- zinc-blende-type AlN alloyed with Lu at a cation fraction of 33.3%, stress-free, Al$_{32}$Lu$_{16}$N$_{48}$ SQS supercell, one configuration: r²SCAN+rVV10 mean Bader charge on Al atoms 2.48 e, mean Bader charge on Lu atoms 1.90 e, mean Bader charge on N atoms -2.29 e
- hydroxylated α-Al$_2$O$_3$(0001) (15.3 bridging OH per nm²) with adsorbed C$_2$F$_6$, 0.73 intact molecules per nm²: r²SCAN+rVV10 sum of the net atomic Bader charges over the adsorbate -0.02 e, vacuum energy level shift on adsorption 0.01 eV
- isolated neutral Br–Au diatomic system, lowest-energy state found, with respect to the isolated atoms: scalar-relativistic Hartree-Fock (remark: not checked against measurements) interaction energy at a separation of 0.35 Å 9457.7 eV, interaction energy at a separation of 0.4 Å 6521.3 eV, interaction energy at a separation of 0.45 Å 4603.1 eV, interaction energy at a separation of 0.5 Å 3274.4 eV, interaction energy at a separation of 0.6 Å 1734.7 eV, interaction energy at a separation of 0.7 Å 997.5 eV
- bare, unpassivated (-111) surface of the monoclinic polymorph of HfO$_2$, Si atom (bonded to N and 3 C) of intact adsorbed SiMe3(NMe2), at a coverage of 0.76/nm²: HSE06 ΔSCF on r²SCAN+rVV10 geometries (remark: its lab check passed, but had no case like this) Si 2p3/2 core-level binding energy (CLBE, from the surface's pre-adsorption vacuum level, aligned to one measured peak) 106.27 eV